In5P4Sb (I-4m2) (-1% biaxial strain in the (001) plane) was studied in r²SCAN (remark: without LO-TO splitting), where its highest Γ-point phonon frequency equals 327 cm^-1.
Within HSE06, Li4Be4AsP3 (Imm2, no. 44) (remark: without LO-TO splitting) is found to have a highest Γ-point phonon frequency of 717 cm^-1.